transition-state theory on PBEsol gives a single Ru adatom on one layer of pseudomorphic Ni on Cu(111) (remark: not checked against measurements; the added element's arrangement is assumed; only a scale, as the barrier is under 3 kT) a single-path hopping rate in the most favorable direction at 250 °C of 2.5e+11 s⁻¹ and a single-path hopping rate in the most favorable direction at 400 °C of 4.3e+11 s⁻¹.
PBE0-D3(BJ) on r²SCAN+rVV10 geometries predicts that one N2 molecule in amorphous Si₃₆O₇₅H₆ cell representing SiO₂ with one OH per six silicon atoms (lowest-energy site in one cell, centered 3.01 Å from the nearest atom of the pristine glass, shortest contact N–O 3.02 Å) (remark: not checked against measurements; the glass is a bond-switching model) has an energy of solution from the gas phase (negative if energetically favourable) of -0.22 eV.
r²SCAN+rVV10 gives AlCl₃ on bare NiSi(010), Miller indices referred to the Pnma cell with b as the short axis (molecular adsorption, coverage 0.89 nm⁻²) (remark: the thin slab distorts; the surface is metastable, as it has a lower form) a net charge of the adsorbed species by Bader partitioning of -0.11 e and a ΔΦ of 0.48 eV.
HSE06 on r²SCAN geometries gives a Zn atom (bonded to 4 O; 3.87 Å from the defect) at an O vacancy holding two H (charge +2; as one H on metal and a hydroxyl; the missing O was bonded to 2 In, 1 Ga and 1 Zn; nearest metals In at 2.0 Å, In at 2.2 Å, Ga at 2.2 Å, Zn at 2.9 Å and Ga at 3.4 Å) in amorphous phase of In-Ga-Zn-O with 3:1:2 cation stoichiometry (remark: such values missed their lab check; a learned potential made the glass; the sign means little, as η is near 1) a ⁶⁷Zn NQCC (C_Q) of -26.4 MHz.
ωB97M-V//ωB97X-D3(BJ) gives gaseous Mo(SiH3O)(OH)Br2 (remark: the singlet is spin-contaminated, so the true gap may be twice this) a ΔE(triplet → singlet) of 34.0 kJ/mol.
r²SCAN-D4//ωB97X-D3(BJ) predicts that the precursor complex in the gas-phase ligand metathesis of MoBr₄ with Si₂H₆ giving MoHBr₃ and SiH₃SiH₂Br (total spin 1) (remark: not checked against measurements) has a 298 K enthalpy referenced to the isolated reactants of -3.0 kJ/mol.
r²SCAN+rVV10 gives bare buckled-dimer Ge(100), p(2×2) cell, following oxygen adsorption to 1.6 × 10¹⁴ cm⁻² (surface area of 1.28 nm² per cell) (remark: a rebuilt layer, which a real surface needn't reach; this method missed its lab check on level shifts) a modification-induced vacuum level shift, measured against the potential deep inside the slab of 0.22 eV.
ωB97M-V/C-PCM//B3LYP-D4 with no outer waters gives the aqueous equilibrium [TiF2(OH)2(H2O)2] + HF ⇌ [TiF3(OH)(H2O)2] + H2O (remark: not checked against measurements, and ωB97M-V/SMD's mean absolute error on binding constants is 8.1 log units) a decadic logarithm of K_eq at 25 °C of 8.1.
BEEF-vdW on rev-vdW-DF2 geometries predicts that an ordered monolayer of the thiol C2H6S (R-SH → RS* + H*, R = ethyl, H* on a surface anion) on clean Cu₂O(111) surface (remark: this kind of calculation missed its lab check; a non-stoichiometric surface may be more stable; at one density or more, the molecules pull a cation off the surface, and may etch it; at one density or more, includes a rearrangement of the surface) has a most favorable packing density by energy per molecule (3.23 or 4.84) of 4.84 molecules/nm².
dielectric-dependent range-separated hybrid r²SCAN gives InSe (monolayer, free-standing), defect: V_In (remark: such values missed their lab check) an E(-/+) - E_VBM of 1.27 eV, an E_CBM - E(-/+) of 1.91 eV and a vacuum-aligned ε(+1/-1) of -5.67 eV.
r²SCAN+rVV10 gives a slab model of the orthorhombic Pca21 ZrO₂ (110) surface (free-standing, 8 cation layers) (bulk P along [001], NH-substituted surfaces (1 O replaced per 37 Å² on each)) (remark: not checked against measurements; sensitive to the arrangement of H) an absolute electrostatic potential energy difference between the vacuum regions on either side of the slab of 0.01 eV and an IP − IP_bare (each from the bulk valence band edge and averaged over both faces) of -0.09 eV.
LAK with a full core hole on r²SCAN geometries predicts that an O atom (neighbours Ga at 1.84 Å (which has 4 O), Zn at 2.01 Å (3 O), Zn at 2.10 Å (4 O), In at 2.21 Å (6 O); 3.74 Å from the defect) at an O vacancy (charge +2; the missing O was bonded to 3 In and 1 Zn; nearest metals In at 2.1 Å, In at 2.2 Å, Zn at 2.4 Å, In at 2.8 Å and Zn at 3.5 Å) in amorphous phase of In-Ga-Zn-O with 1:1:2 cation stoichiometry (spectral broadening 1 eV, measured ZnO peak used as the energy calibration standard) (remark: such values missed their lab check; a learned potential made the glass; includes a lasting rearrangement of the glass) has an O K-edge absorption onset at a cross section of 0.25 Mb of 532.21 eV, an O K-edge XAS centroid (528–548 eV) of 538.49 eV, an oxygen K-edge absorption peak energy (1st of 4 peaks) of 535.6 eV, an O K-edge absorption peak energy (2nd of 4 peaks) of 538.5 eV, an energy of the 3rd of 4 absorption maxima at the oxygen K edge of 543.3 eV and an energy of the 4th of 4 peaks in the oxygen K-edge X-ray absorption spectrum of 546.3 eV.
transition-state theory on r²SCAN+rVV10 gives the reaction SiH3CH3(g) → SiH2CH3* + H* (dissociative adsorption) at the two atoms of one dimer (bare Si and bare Si) on clean Si(001)-2x1 with its in-plane lattice constant changed by +3.0% (A = 2.51 nm² per surface cell) (remark: this method missed its lab check on barriers) a log10(k/s⁻¹) from the adsorbed state at 800 °C of 11.2 and a log10(k/s⁻¹) from the adsorbed state at 1000 °C of 11.4.
PBEsol + spin-orbit coupling + Landauer transport predicts that the fcc Ir(001)/Ir(001) interface with 15.2 × 10¹⁴ O atoms/cm² between the two sides (from bottom to top, no twist between close-packed directions) (remark: the same calculation in r2SCAN missed its lab check on sharp joins of pure metals; an idealized interface; a lower structure may exist) has a resistance-area product of 0.938 fΩ m², an average reflection probability R of 64.5 % and a ballistic Landauer conductance per unit area of 0.6879 ×10¹⁵ S/m².
rev-vdW-DF2 predicts that Hacac on Mo(111) (Hacac: acetylacetone (enol)) (remark: this method missed its lab check) has a ΔE_ads (negative for stable adsorption) of -2.50 eV and a formation energy (gas-phase references: CH₄, H₂O, H₂) of 2.80 eV.
r²SCAN gives an O atom (bonded to 2 Ga and 2 Zn; 3.58 Å from the defect) at interstitial H (charge +1; as a hydroxyl; nearest metals Zn at 2.4 Å, Ga at 2.5 Å, Ga at 2.5 Å, In at 2.6 Å and In at 3.0 Å) in low-density amorphous InGaZnO₄ (5.53 g/cm³) (remark: not checked against measurements; a learned potential made the glass; without the cell's charged background, about 0.2 eV higher per unit of positive charge; with the core hole its sign may differ) an initial-state O 1s binding energy relative to the average for oxygen in the defect-free film of 0.66 eV and an initial-state contribution to the O 1s binding energy shift, referenced to the same atom with no defect present of 0.03 eV.
r²SCAN gives an O atom (bonded to 3 Ga; 3.08 Å from the defect) at an O vacancy (charge 0; the missing O was bonded to 3 Ga; nearest metals Ga at 1.3 Å, Ga at 1.7 Å, Ga at 3.0 Å, Ga at 3.2 Å and Ga at 3.3 Å) in a-Ga₂O₃ (remark: not checked against measurements; a learned potential made the glass; includes a lasting rearrangement of the glass; with the core hole its sign may differ) an initial-state O 1s binding energy relative to the average for oxygen in the defect-free film of 0.52 eV and an initial-state contribution to the O 1s binding energy shift, referenced to the same atom with no defect present of 0.31 eV.
PBE0-D3(BJ)/SMD//B3LYP-D4 with 12 explicit outer waters gives the aqueous equilibrium [Al(H2O)6]³⁺ + C6H12NO4⁻ ⇌ [Al(C6H13NO4)(OH)(H2O)4]²⁺ + H2O (ligand, in any protonation state: bicinate) (remark: the same calculation in ωB97M-V/SMD missed its lab check; the method's mean absolute error on like measurements is 2.2 log units) a common logarithm of the equilibrium binding constant at 25 °C of 10.8.
r²SCAN ΔSCF on r²SCAN+rVV10 geometries predicts that a C atom (in C10H10ClHf; bonded to H, 2 C and Hf, and to Ru of the surface; one of 2 alike) of reacted HfCp2Cl2 (split into C10H10ClHf (on Ru) and Cl (on Ru)) on pristine Ru(0001) (adsorbed at an areal density of 0.99/nm²) (remark: not checked against measurements; other products may be lower) has a core-level C 1s binding-energy shift (relative to C bonded to H, 2 C and Hf in gaseous HfCp2Cl2, after adding the adsorbate-free surface's work function) of -0.88 eV, an initial-state part of the C 1s shift (relative to C bonded to H, 2 C and Hf in gaseous HfCp2Cl2, after adding the adsorbate-free surface's work function) of 1.54 eV and a final-state (screening) part of the C 1s shift (relative to C bonded to H, 2 C and Hf in gaseous HfCp2Cl2, after adding the adsorbate-free surface's work function) of -2.42 eV.
optB88-vdW//rev-vdW-DF2 predicts that C2 surface species on a CoSi₂(111) slab with silicon termination (remark: the same calculation in rev-vdW-DF2 missed its lab check) has a formation energy referenced to gas-phase CH₄ and H₂ of 4.05 eV.
r²SCAN on HSE06 geometries gives a Mg_In center in bixbyite In₂O₃ in #206 (charge +1, spin 1, on the In site with 6 O at a mean 2.19 Å, about C1 symmetry, nucleus: In with 5 O at 2.08 to 2.20 Å, 2.53 Å from the atom with the most spin) (remark: a lower, rearranged state exists) a ¹¹⁵In nuclear quadrupole coupling constant of -124 MHz and a net spin within the atom's Voronoi cell of -0.006 electrons.
PBEsol with a finer k-mesh on r²SCAN+rVV10 geometries predicts that a shorted capacitor of tetragonal (P4mm) KNbO3 (001) between SrO-ended SrNbO3(001) electrodes (17 cation planes thick, ending in NbO2, cubic perovskite SrNbO3 strained to fit the film, abrupt single-domain model) (remark: the same calculation in r2SCAN+rVV10 missed its lab check; sensitive to the k-mesh; carriers spilled into the film in r2SCAN+rVV10, so barriers and fields reflect a pinned band edge, not the interface; rough, as the potential in the film isn't linear; includes any change in the interface's bonding) has a ΔΦ_B for electrons (P away from electrode − P toward electrode) of -0.03 eV.
transition-state theory on optB88-vdW//r²SCAN+rVV10 gives bis(ethylcyclopentadienyl)ruthenium adsorbed on a full inhibitor layer of methanethiol (bound by MeSH → CH3S* + ½ H2; 6.2 per nm²), less one molecule per cell, on clean TiN(100) (at a gas pressure of 10 Pa, in a 1.78 nm² simulation cell) (remark: not checked against measurements; with estimated vibrations) a log10 θ_eq of the intact molecule at 250 °C, neglecting reactions of -7.1.
a mean-field microkinetic model on optB88-vdW//rev-vdW-DF2 (worse than guessing on published processes) gives thermal ALD of RuAl on Al-terminated RuAl(100) from Ru(dmbd)(CO)3, then Al(N(CH3)2)3, then H2 (doses: 10 Pa for 2 s then 100 Pa for 10 s then 100 Pa for 10 s, with 5 s purges, dmbd: 2,3-dimethylbutadiene) (remark: this model missed its lab check; growth from the precursor alone may be false; the model has no sink for the precursor's carbon, so any that stays limits growth; no growth of RuAl, with solid C favoured; that may be false, as this functional puts deposition too far uphill; the co-reactant alone keeps depositing its own metal; not yet steady) a net growth per cycle of aluminum at a deposition temperature of 300 °C of -0.030 atoms/nm² and a net growth per cycle of ruthenium at a deposition temperature of 300 °C of 0.00 atoms/nm².
rev-vdW-DF2 predicts that bond scission in Mo(NH)Cl₄* to give MoCl₄* and NH* on a β-Mo₂N(001) slab terminated by Mo and N atoms has a Mo-N bond length in the transition state (breaking bond) of 2.20 Å, a magnitude of the imaginary frequency at the transition state in the rigid-slab approximation of 54 1/cm, a Q_ads^TS (Bader, net) of -1.79 e and a zero-point vibrational energy correction to the forward reaction barrier of -0.05 eV.
scalar-relativistic ωB97M-V predicts that an isolated pair of neutral Mo and Ru atoms (lowest electronic state found, relative to the separate atoms) (remark: not checked against measurements) has an interaction energy at a separation of 1.3 Å of 35.09 eV, an interaction energy at a separation of 1.4 Å of 18.58 eV, an interaction energy at a separation of 1.5 Å of 8.645 eV, an interaction energy at a separation of 1.6 Å of 2.922 eV, an interaction energy at a separation of 1.8 Å of -1.687 eV and an interaction energy at a separation of 2 Å of -2.205 eV.
r²SCAN + defect scattering theory gives an Al_Mo center in molybdenum silicide Mo₃Si in #223 (remark: not checked against measurements) a specific residual resistivity (dilute limit) of 15.4 μΩ cm per at.%.
rev-vdW-DF2 gives CH₃O adsorbed on Cl-precovered Rh(111) with 6.0 Cl atoms per nm² (in-plane cell area 1.01 nm²) a smallest bond length between O of the adsorbate and Rh of the surface of 2.06 Å, a r(C–H) within the adsorbate of 1.10 Å and a r(C–O) within the adsorbate of 1.43 Å.
ωB97M(2) with measured sublimation enthalpies and rev-vdW-DF2's formation energy of the solid gives the reaction 2 Ni(tmeda)Cl2(g) + 4 Si2Cl6(g) → Ni2Si(s) + 2 tmeda(g) + 7 SiCl4(g) (tmeda: tetramethylethylenediamine) (remark: the same calculation in ωB97M-V missed its lab check) a 298 K reaction enthalpy of -2.59 eV.
ωB97M-V//ωB97X-D3(BJ) predicts that gaseous Ge(GeH3)Cl3 (name: trichloro(germyl)germane) has a Cl 3p contribution to the hole orbital after ionisation without geometry relaxation of 53 %, a Ge 4p contribution to the hole orbital after ionisation without geometry relaxation of 32 %, a H 1s contribution to the hole orbital after ionisation without geometry relaxation of 7 %, a Ge 4s contribution to the hole orbital after ionisation without geometry relaxation of 4 %, an ionized-orbital character not attributable to occupied free-atom shells (vertical ionization) of 4 % and an RMS radius of the orbital vacated by vertical ionization of 2.3 Å.
r²SCAN+rVV10 predicts that a slab model of the orthorhombic Pca21 HfO₂ (101) surface (free-standing, 8 cation layers) (polar direction [001], N substituting for lattice O (positive face) and adsorbed H⁺ (negative face), each at 1 per 36 Å² cell) (remark: not checked against measurements) has a mean metal–ligand bond distance ⟨d⟩ in metal layer 1 numbered from the positive polar face of 2.046 Å, a mean metal–ligand bond distance ⟨d⟩ in metal layer 2 numbered from the positive polar face of 2.122 Å, a mean metal–ligand bond distance ⟨d⟩ in metal layer 3 numbered from the positive polar face of 2.142 Å, a mean metal–ligand bond distance ⟨d⟩ in metal layer 4 numbered from the positive polar face of 2.130 Å, a mean metal–ligand bond distance ⟨d⟩ in metal layer 5 numbered from the positive polar face of 2.130 Å and a mean metal–ligand bond distance ⟨d⟩ in metal layer 6 numbered from the positive polar face of 2.130 Å.
GGA-PBEsol predicts that the Σ29 (520)[001] symmetric tilt grain boundary in bcc Ta (remark: the same calculation in r2SCAN missed its lab check) has a specific grain boundary energy of 1.648 J/m2.